At the r2SCAN level, Rh$_{5}$Pt$_{2}$ (space group I4/mmm) shows a formation energy of 0.0 eV/atom.
At the rev-vdW-DF2 level, ordered GeSe$_{0.5}$Te$_{0.5}$ (space group P2$_{1}$/m) shows a formation energy of -0.2 eV/atom.
According to PET-OMat-S (machine-learned potential), Ru$_{5}$Ni$_{2}$ (space group R-3m) has a formation energy of 0.1 eV/atom.
According to r²SCAN+rVV10, ScTi$_{3}$ (space group Cmcm) (remark: doubtful: it includes the strain energy of another functional's geometry) has a formation energy of 0.1 eV/atom.
According to PBEsol, V$_{4}$WIr$_{5}$ (space group P4/mmm) has a formation energy of -0.5 eV/atom.
According to PBEsol, Sr$_{5}$Si$_{4}$ (space group C2/m) has a formation energy of -0.5 eV/atom.
According to PBEsol, Y3CuAl3Ge2 (space group P-62m) has a formation energy of -0.7 eV/atom.
According to AM05, Lu3Al5O12 (space group Ia-3d) (remark: doubtful: it includes the strain energy of another functional's geometry) has a formation energy of -3.2 eV/atom.
According to PBEsol, In$_{10}$Sn$_{4}$Bi (space group I4/m) has a formation energy of 0.1 eV/atom.
At the LDA level, Hf$_{2}$Zr$_{3}$N$_{4}$ (space group P-3m1) (remark: doubtful: it includes the strain energy of another functional's geometry) shows a formation energy of -2.1 eV/atom.
According to PBEsol, WPt$_{3}$Cu$_{2}$ (space group P4/mmm) has a formation energy of -0.2 eV/atom.
According to r²SCAN+rVV10+SOC, Pb2CdSeTe2 (space group P3m1) (remark: doubtful: it includes the strain energy of another functional's geometry) has a formation energy of -0.4 eV/atom.